Computed values

PBE0-D3(BJ) gives the gas-phase reaction Si(nPr)(OMe)3 → Si(nPr)(OMe)2 + OMe (remark: not checked against measurements) a bond strength as the dissociation enthalpy at T = 298 K of 477.7 kJ mol⁻¹ and a ΔrS(298 K, 1 bar) of 180 J/(mol K).
PBE0-D3(BJ)//ωB97X-D3(BJ) gives the dissociative (e,2e) reaction of gas-phase ClO2 leading to neutral ClO and the O⁺ ion (remark: not checked against measurements) a thermochemical threshold at 0 K of 16.40 eV.
r²SCAN predicts that Cr on Ga's site at the As core of the 30° Shockley partial in GaAs (space group F-43m) (Burgers vector 1/6⟨112⟩, line along ⟨110⟩, glide plane (111), core structure: glide set, with its core atoms paired along the line, one defect per 16.0 Å of line) (remark: not checked against measurements) has an ε(+1/0) − E_VBM in the bulk of 0.17 eV and an ε(0/-1) − E_VBM in the bulk of 0.65 eV.
transition-state theory on optB88-vdW//r²SCAN+rVV10 predicts that bis(acetylacetonato)dioxomolybdenum adsorbed on β-Si3N4(0001) surface terminated with 6.0 OH nm⁻² and 6.0 NH nm⁻² (1.50 nm² supercell) (remark: not checked against measurements; the slab has a lower form) has an activation energy for molecular desorption from the Arrhenius equation at 250 °C of 1.46 eV, a log10 of the molecular desorption rate constant in s⁻¹ at 150 °C of 2.1, a log10 of the molecular desorption rate constant in s⁻¹ at 250 °C of 5.5, a log10 of the molecular desorption rate constant in s⁻¹ at 350 °C of 7.7 and a log10 of the molecular desorption rate constant in s⁻¹ at 450 °C of 9.3.